Within binary-encounter-Bethe (BEB) theory on G0W0 levels//ωB97X-D3(BJ), gaseous MoO2(OH) (name: hydroxodioxomolybdenum) (remark: not checked against measurements) is found to have a total electron impact ionisation cross-section at 70 eV of 9.50 Å², a total electron impact ionisation cross-section at 100 eV of 9.68 Å², a total electron impact ionisation cross-section at 200 eV of 8.27 Å², a total electron impact ionisation cross-section at 500 eV of 5.16 Å² and a total electron impact ionisation cross-section at 1000 eV of 3.21 Å². Within r2SCAN on HSE06 geometries, the C_O–Zr_Hf pair in monoclinic HfO₂ (space group P2₁/c) (charge +3, spin 1/2, on the O site with 3 Hf at a mean 2.08 Å, about C1 symmetry, nucleus: O with 4 Hf at 2.12 to 2.28 Å, 2.52 Å from the atom with the most spin) is found to have a CQ(¹⁷O) of -1.03 MHz and a Voronoi atomic spin population ρ of 0.026 electrons. Within HSE06-D3//r2SCAN+rVV10, SiMe2(NMe2)2 adsorbed on bare MgO(100) (molecular adsorption, coverage 0.71 nm⁻²) (remark: not checked against measurements) is found to have an adsorbate binding energy Eb (more negative = stronger binding) of -1.26 eV. the reaction Al(N(CH3)2)2Br* → Al(N(CH3)2)2* + Br* on Al-terminated D023-ZrAl3(110) was studied in RPBE//rev-vdW-DF2, where its energy barrier for the surface reaction from the adsorbed initial state equals 0.15 eV and its apparent activation energy relative to the gas-phase reactant equals -1.36 eV. polar orthorhombic (Pca21) HfO2 with Ce on 12.5% of the cation sites ((111) film at -2% biaxial strain, one quasi-random Hf28Ce4O64 cell, uniform polarization reversal through the tetragonal structure) was studied in r2SCAN+rVV10 (remark: the tetragonal structure is distorted), where its mean anion travel with respect to the cation sublattice equals 0.564 angstrom and its effective anion charge averaged over the switching path equals -1.94 e. trimethyl(methylcyclopentadienyl)platinum on clean titanium (0001) (molecular adsorption, coverage 0.84 nm⁻²) was studied in r2SCAN+rVV10 (remark: partly dissociated, with a bond stretched by over 18%; the slab's magnetism is unchecked; the slab's magnetism is probably much exaggerated; at best metastable, as a reacted form is lower in r2SCAN+rVV10), where its length of the shortest adsorbate-to-surface Pt-Ti bond equals 2.63 angstrom, its length of the shortest adsorbate-to-surface C-Ti bond equals 2.26 angstrom, its length of the shortest adsorbate-to-surface H-Ti bond equals 1.93 angstrom, its largest change in Pt-C bond length on adsorption equals 1.281 angstrom, its largest change in C-H bond length on adsorption equals 0.121 angstrom and its largest Δr(C–C) upon adsorption equals 0.087 angstrom. The metal atom (of those within 4 Å) whose 1s level changes most at an O vacancy (charge +2) in amorphous In-Ga-Zn oxide (In:Ga:Zn = 2:1:1) was studied in r2SCAN ΔSCF (remark: not checked against measurements; a learned potential made the glass; without the cell's charged background, about 0.2 eV higher per unit of positive charge; some sites include a lasting rearrangement of the glass), where its In 3d XPS binding-energy shift from the element's average in the defect-free film (mean over 17 In-occupied sites) equals 0.40 eV, its minimum In 3d core-level binding-energy shift over 17 In sites (relative to the In mean in the defect-free film) equals -0.77 eV, its In 3d chemical shift with respect to the average In 3d binding energy in the defect-free film, highest of 17 sites where that atom is indium equals 0.81 eV and its In 3d ⟨ΔEb⟩ over the 9 sites with bonds to 5 O (zero at the mean In binding energy of the film without defects) equals 0.38 eV. 2H-MoS₂ (space group P63/mmc) with Se replacing 2.08% of the S atoms (7.7×10²⁰ cm⁻³) (non-SOC calculation, bulk layered phase, ordered array of charge-neutral dopants, undoped lattice constants from r2SCAN+rVV10) was studied in TASK on r2SCAN+rVV10 geometries (remark: not checked against measurements), where its relative conduction band velocity at EF assuming one electron per dopant (doped over undoped, with the dopant-array band-folding correction) equals 1.02, its conduction-band spectral weight after unfolding, at the energy one electron per impurity atom would reach equals 96 %, its Se character of the conduction band at the Fermi level corresponding to one electron per dopant equals 0.7 % and its contribution of the replaced host atom to the conduction band before doping, at the Fermi level for one electron per dopant equals 0.6 %.